Simulation summary

formula, symmetry, case, method, remark, result
"dipolar dissociation (DD) channel e + GeOBr2 → Br⁻ + [GeOBr]⁺ + e (gas phase, rearranged cation)", -, -, CCSD(T)//ωB97X-D3(BJ), not checked against measurements, thermochemical threshold energy at 0 K 8.41 eV
Si, -, "point defect Hf(Si), charge state 0, optimized geometry with off-center Hf, 1E20 defects/cc", HSE06 (partly with r²SCAN force constants) + T-matrix and Boltzmann transport, "the same calculation in r2SCAN missed its lab check; from a small supercell, whose images affect the defect strongly", mean phonon-defect scattering rate (1 THz) 2.5 ns⁻¹; mean phonon-defect scattering rate (1.5 THz) 190 ns⁻¹; mean phonon-defect scattering rate (2 THz) 180 ns⁻¹; mean phonon-defect scattering rate (3 THz) 150 ns⁻¹; mean phonon-defect scattering rate (4 THz) 200 ns⁻¹; mean phonon-defect scattering rate (6 THz) 150 ns⁻¹
HfO2:Sc (6.25 cat%) in the monoclinic P21/c phase with compensating V_O on 1.56% of sites, -, "Hf30Sc2O63 SQS supercell, one configuration, matched to the polar phase's (001) plane at 0% biaxial strain, own lowest-energy orientation", r²SCAN+rVV10, -, monoclinic angle 98.7 degrees; volume per cation site 34.02 Å³; mean in-plane stress (positive if tensile) -0.9 GPa
an O vacancy holding two H in amorphous In-Zn oxide (In:Zn = 1:3), -, mean over sites, HSE06 (relaxed in HSE06), a learned potential made the glass; not checked against measurements; the RPA puts such levels lower in energy, "transition level below conduction band (+2/0) -0.78 eV; transition level below conduction band (+2/0, after any downhill hop at each charge) -0.70 eV"
the gas-phase dissociation SnCl(NMe2)2⁺ → Sn(NMe2)2 + Cl⁺, -, -, ωB97M-V//ωB97X-D3(BJ), not checked against measurements; a ground state's spin is unsure, dissociation energy at 0 K 8.29 eV
cubic SrTiO3, Pm-3m, As on Ti's site, r²SCAN with HSE06 band edges, a further charge may be stable; this method missed its lab check, only stable charge 1 e
isolated Pd⁰–Ba⁰ atom pair, -, "spin-polarized (unrestricted), lowest state found", scalar-relativistic r²SCAN, -, net number of unpaired spins (0.9 Å apart) 0.00; net number of unpaired spins (1 Å apart) 0.00; net number of unpaired spins (1.1 Å apart) 0.00; net number of unpaired spins (1.2 Å apart) 0.00; net number of unpaired spins (1.3 Å apart) 0.00; net number of unpaired spins (1.4 Å apart) 0.00
4H-CSi, P63mc, "point defect O(i), spin-polarized, total moment 1 μB at charge state +1 and 0 μB at charge state 0, not the lowest-energy structure but a metastable one at charge state 0", DD-r²SCAN, such values missed their lab check, vertical emission energy if radiative (electron capture at charge +1) 1.32 eV; vertical photoionization energy (hole release from charge +1) 2.18 eV
clean Cu(111) surface, -, "C atom (in CH3Cl2Si; bonded to 3 H and Si) of reacted SiMeCl3 (split into CH3Cl2Si (on Cu) and Cl (on Cu)), coverage 1.14 × 10¹⁴ cm⁻²", PBEsol ΔSCF on r²SCAN+rVV10 geometries, not checked against measurements; other products may be lower, "core-level C 1s binding-energy shift (relative to C bonded to 3 H and Si in gaseous SiMeCl3, after adding the adsorbate-free surface's work function) -2.16 eV"
Ni_3 cluster on 1L-MoSe2, -, "putative global minimum, unreacted with the surface", PBEsol, the same calculation in r2SCAN+rVV10 missed its lab check; rests on an intact structure that is metastable against reacting with the surface, binding energy per atom against isolated adatoms (positive if bound) 0.05 eV; energy to detach one atom as an isolated adatom 0.21 eV; energy per atom relative to the bulk metal 1.82 eV; binding energy per atom against free atoms (positive if bound) 3.64 eV
monoclinic HfO2, P21/c, "V(O)-C(O), charge -1, spin 1/2, on the O site with 4 Hf at a mean 2.20 Å and the O site with 3 Hf at a mean 2.08 Å, about C1 symmetry, nucleus: C with 4 Hf at 2.09 to 2.17 Å, part of the defect, 4.36 Å from the atom with the most spin", r²SCAN on HSE06 geometries, -, net spin on the atom (in its Voronoi cell) 0.059 electrons
electron-impact ion-pair formation from gas-phase BH2(NCO) giving BH(NCO)⁺ and H⁻, -, -, ωB97M-V//ωB97X-D3(BJ), not checked against measurements, thermochemical threshold energy at 0 K 10.46 eV
amorphous InGaZnO4, -, "In atom (neighbours O at 2.07, 2.11, 2.25, 2.26, 2.27 and 2.29 Å; nearest metal Zn at 3.09 Å; 3.21 Å from the defect) at interstitial H (charge +1; as a hydroxyl; nearest metals Zn at 2.5 Å, In at 2.6 Å, Ga at 3.0 Å, In at 3.0 Å and In at 3.2 Å)", HSE06 on r²SCAN geometries, "such values missed their lab check, which had only other elements; a learned potential made the glass; includes a lasting rearrangement of the glass", quadrupole coupling C_Q of ¹¹⁵In -249 MHz; field-gradient asymmetry η 0.67
the reaction Rh(CH2CHCH2)(CO)2* + O* → Rh(CH2CHCH2)(CO)* + CO2* on Rh(211), -, -, rev-vdW-DF2, "the saddle is only one stage's, and another may be higher; DFT didn't follow the whole path", Rh-C distance in the transition state (breaking bond) 2.02 Å; C-O distance in the transition state (forming bond) 1.79 Å; magnitude of the transition state's imaginary frequency (rigid slab) 372 cm-1; net Bader charge on the adsorbate in the transition state -0.86 e; zero-point correction to the forward barrier -0.02 eV
reaction Mo(CH2CHCH2)Cp(CO)2* → Mo(CH2CHCH2)(CO)2* + (Cp)* on Mo(110) precovered with 1.7 CH2CHCH2 per nm², -, periodic surface cell of 1.75 square nanometres, rev-vdW-DF2, "this method missed its lab check on clean surfaces' barriers; a lower path may have been missed; only an estimate, as no saddle converged; DFT didn't follow the whole path", energy of the transition state relative to the gas-phase reactant -1.83 eV
ZnO (space group P6_3mc) doped with 5.9×10²⁰ cm⁻³ of Zr replacing 1.39% of the Zn atoms, -, "periodic charge-neutral doping, pristine r2SCAN lattice constants", r2SCAN, not checked against measurements, mean linear lattice strain if the cell were freed 0.280 %; lattice strain along c if the cell were freed 0.176 %; lattice strain perpendicular to c if the cell were freed 0.333 %; linear lattice strain per dopant density 4.77 Å³; calculated change in the band gap from the dopants' lattice strain alone -0.011 eV
gas-phase dissociation CuCl(NH2)⁺ (rearranged) → CuCl + NH2⁺, -, -, ωB97M-V//ωB97X-D3(BJ), not checked against measurements; the double hybrid and the other functionals disagree, dissociation energy at 0 K 4.34 eV
SnI → Sn + I (gas phase), -, -, ωB97M-V//ωB97X-D3(BJ), not checked against measurements; an atom's spin-orbit lowering may be too small, bond dissociation energy at 0 K 2.66 eV
gaseous Rh(NH2)3, -, name: triamidorhodium, r²SCAN-D4//ωB97X-D3(BJ), not checked against measurements, vertical ionization energy 7.57 eV; adiabatic ionization energy 7.60 eV; adiabatic electron affinity 0.47 eV; anion vertical detachment energy 1.40 eV
"polar orthorhombic (space group No. 29) HfO2 with Zr on 50% of cation sites, the dopants arranged to fill adjacent cation planes normal to c in turn", -, "at zero stress, Hf16Zr16O64 supercell without domain walls, tensor axes: 1 long axis, 3 along P (P = 0 in fluorite)", r2SCAN, not checked against measurements, elastic constant C11 373 GPa; elastic constant C22 403 GPa; elastic constant C33 395 GPa; elastic constant C23 130 GPa; elastic constant C13 107 GPa; elastic constant C12 143 GPa
[Bi(H2O)8]³⁺ + C3H4N2 ⇌ [Bi(C3H4N2)(H2O)7]³⁺ + H2O in water, -, "ligand, in any protonation state: imidazole", ωB97M-V/SMD//B3LYP-D4 with no outer waters, this method missed its lab check; the method's mean absolute error on like measurements is 8.1 log units, log10 of the binding constant at 25 °C 3.4; standard Gibbs energy of reaction at 25 °C -19.7 kJ/mol
gas-phase dissociative ionization e⁻ + TiMeCl3 → TiCl3⁺ + CH3 + 2 e⁻, -, -, B2GP-PLYP-D3(BJ)//ωB97X-D3(BJ), not checked against measurements, thermochemical threshold energy at 0 K 11.07 eV
Σ7 (111) twist grain boundary in fluorite NiSi2, -, -, r2SCAN, -, "radius of the largest interstitial hole, to the nearest nucleus 2.32 Å"
the reaction Ni(CH3)Cl* → NiCl* + CH3* on Al/Ni-terminated NiAl(110), -, -, optB88-vdW//rev-vdW-DF2, this method puts whole depositions too far uphill, reaction energy (each species adsorbed separately) 0.39 eV
the reaction CF3* → CF2* + F* on Ir(211), -, -, RPBE//rev-vdW-DF2, not checked against measurements, reaction energy (each species adsorbed separately) -0.70 eV
clean TiN(100), -, "reaction [C4H10O3P]* + Ru(PhEt)(Et-chd) → [C4H10O3P]Ru(PhEt)* + Et-chd (Ru(PhEt)(Et-chd) = (1-ethyl-1,4-cyclohexadiene)(ethylbenzene)ruthenium) at a full inhibitor layer of butylphosphonic acid (bound by BuPO3H2 → PC4H10O3* + ½ H2; 5.6 per nm²), 1.78 nm² periodic slab model", r²SCAN+rVV10, "not checked against measurements; from a constrained structure, not a true saddle; its electronic state is in doubt", activation barrier (from the adsorbed state) 8.93 eV
C, Fd-3m, "interstitial Li, charge -1, no free-carrier scattering, 1e20 defects/cm³", r²SCAN + T-matrix and Boltzmann transport, this method missed its lab check on dopants that give free carriers, reduction of the lattice thermal conductivity at 300 K 64 %; added thermal resistivity at 300 K 0.75 m K/kW
reaction of adsorbed NH3 with adsorbed Cl to form adsorbed NH2 and adsorbed HCl on the Si-terminated (111) facet of CoSi2, -, -, optB88-vdW//rev-vdW-DF2, the same calculation in rev-vdW-DF2 missed its lab check; a lower minimum lies just before the saddle, activation barrier from the separately adsorbed reactants 1.01 eV
gaseous OsCl3, -, name: osmium trichloride, binary-encounter-Bethe (BEB) theory on Hartree-Fock orbitals with an ωB97M-V threshold, not checked against measurements; Hartree-Fock's electronic state may differ from DFT's, total electron-impact ionization cross section at 70 eV 13.4 Å²; total electron-impact ionization cross section at 100 eV 13.0 Å²; total electron-impact ionization cross section at 200 eV 10.3 Å²; total electron-impact ionization cross section at 500 eV 6.06 Å²; total electron-impact ionization cross section at 1000 eV 3.67 Å²
amorphous HfF4, -, "top Hf atom (originally bonded to 6 F) carrying 1 NMe2 (the surface has 1 F fewer), 1.39 nm² cell", r²SCAN+rVV10, one site of one small amorphous model, Bader charge of the Hf atom 2.75 e; total Bader charge of the ligands -0.45 e; outward displacement of the Hf atom 0.03 Å; length of the Hf atom's shortest bond to the surface 2.09 Å; number of the Hf atom's remaining bonds to the surface 4
SiH3SiH2SiH2 adsorbed on Si-terminated C54-TiSi2(111) precovered with 17.6 Ti per nm², -, 1.36 nm² cell, rev-vdW-DF2, the program warned about an electronic state; an adsorbed state may be short-lived, net Bader charge on the adsorbate -1.37 e; work function change on adsorption 0.11 eV; highest harmonic wavenumber of the adsorbate 2143 cm-1
isolated Si⁰–Ni⁰ atom pair, -, "lowest state found, referenced to the free atoms", scalar-relativistic ωB97M-V, not checked against measurements, interaction energy (0.5 Å apart) 768.1 eV; interaction energy (0.6 Å apart) 443.0 eV; interaction energy (0.7 Å apart) 262.3 eV; interaction energy (0.8 Å apart) 150.8 eV; interaction energy (0.9 Å apart) 87.15 eV; interaction energy (1 Å apart) 51.59 eV